Au₆BBi₂ (space group Fm3̄m, #225), lattice parameters set to Pd₆BBi₂ values by rev-vdW-DF2 => N(E) within ~0.2 eV of EF 0.344 states/eV per atom
Mg₂HgSe₂Te (space group Cm, #8) by DFT (PBEsol) => B0 45 GPa